DFT results

With r²SCAN on r²SCAN+rVV10 geometries, we obtain for a C atom (in CH3; bonded to 3 H, and to 3 W of the surface) of the adsorbed product of the step AlMe3 → AlMe2* + Me* on W(110) with half a monolayer of O adsorbed at three-fold hollows in a (2×1) pattern (surface coverage 0.88 nm⁻²) (remark: the product may have lower forms) a ground-state Bader charge of C of -0.56 e, a Bader atomic charge q(C) in the core-hole final state, hole charge counted of -1.27 e and a ΔN_Bader of the adsorbate (core-hole state minus ground state, overestimates charge transfer) of 0.52.
With r2SCAN meta-GGA, we obtain for the fluorine interstitial next to scandium incorporated on the silicon sublattice in 4H-SiC [P63mc] (4H structure, charge state -2, at the silicon site coordinated by 4 carbon atoms at 1.88 to 1.89 Å) a C Bader charge averaged over 2 atoms located 1.9 Å from the center of the defect of -2.59 e, a Si Bader charge averaged over 2 atoms located 2.2 Å from the center of the defect of 2.75 e, a Bader partial charge q on one carbon atom lying 2.4 Å from the defect center of -2.67 e, a Si Bader charge averaged over 2 atoms located 2.6 Å from the center of the defect of 2.71 e, a C Bader charge averaged over 2 atoms located 2.8 Å from the center of the defect of -2.66 e and a Bader partial charge q on one carbon atom lying 3.1 Å from the defect center of -2.65 e.